Cd2SnSe3S in Cm | optPBE-vdW (remark: doubtful: it includes the strain energy of another functional's geometry) | Cd₂SnSe₄–Cd₂SnS₄ mixing energy (I-42m endmembers as reference) 1.791 meV/atom